Simulation summary

r²SCAN gives Al₂Au in No. 225 (fluorite structure, uniaxial tension along [110], all other stress components relaxed) a shortest Au-Al distance (among the unstrained crystal's neighbours, at the highest stress) of 2.57 Å, a longest Au-Al distance (among the unstrained crystal's neighbours, at the highest stress) of 2.84 Å, a shortest Al-Al distance (among the unstrained crystal's neighbours, at the highest stress) of 2.71 Å and a longest Al-Al distance (among the unstrained crystal's neighbours, at the highest stress) of 3.26 Å.